- Sr3Fe2SnO9 (P-3), neutral vacant oxygen site (next to 2 Fe), 45-atom simulation cell: HISS net μ_spin per cell 26 μ_B, highest spin magnetic moment among all atomic sites 3.968 μ_B
- AgInSe2 (R-3m), substitutional manganese on the silver site, 14.3% Mn-doped: BLYP (remark: doubtful: the moment doesn't fit the electron count, so bands are partly filled on this k-mesh) net μ_spin per cell 4.945 μ_B, highest spin magnetic moment among all atomic sites 4.457 μ_B
- Cd3Hg2Se4Te (P1), substitutional copper on the mercury site (next to 2 Se and 2 Te), on 1 of 6 sublattice sites: B3LYP (remark: doubtful) net μ_spin per cell 0.003 μ_B, highest spin magnetic moment among all atomic sites 0.001 μ_B
- half-Heusler TiPtGe (F-43m), substitutional nickel on the titanium site, on 1 of 8 sublattice sites: GGA-PBEsol (remark: doubtful: the moment doesn't fit the electron count, so bands are partly filled on this k-mesh) net μ_spin per cell 1.597 μ_B, highest spin magnetic moment among all atomic sites 0.819 μ_B
- NiRhF6 (P312), neutral fluorine self-interstitial, 24-atom simulation cell: r²SCAN net μ_spin per cell 8 μ_B, highest spin magnetic moment among all atomic sites 1.779 μ_B
- Ba3LaRu2O9 (P63/mmc), neutral ruthenium-on-barium antisite (9-fold site), 30-atom simulation cell: HLE17 net μ_spin per cell 7.968 μ_B, highest spin magnetic moment among all atomic sites 1.877 μ_B
- Fe3Co5 (P3m1), substitutional gold on the cobalt site (site 1 of 5), 20% Au-doped: AM05 (remark: doubtful) net μ_spin per cell 14.43 μ_B
- HfTiS4 (P21/m), neutral vacant sulfur site (next to 2 Hf and 1 Ti), 36-atom simulation cell: r2SCAN+D3(BJ) net μ_spin per cell 2 μ_B, highest spin magnetic moment among all atomic sites 0.343 μ_B